Crystal; Case; Functional; Remark; Core-level Co 2p3/2 binding energy (from the Fermi level, calibrated to one measured line) [eV]
pristine copper (111) substrate; "Co atom (in C4CoO4; bonded to 4 C, and to 3 Cu of the surface; one of 2 alike) of reacted Co2(CO)8 (split into 2 × C4CoO4 (on Cu)), coverage 1.14 per nm²"; RPBE ΔSCF on r²SCAN+rVV10 geometries; "its lab check passed, but had no case like this; its calibration, in a metal, may not carry over; other products may be lower; less sure for a transition metal in a compound"; 779.88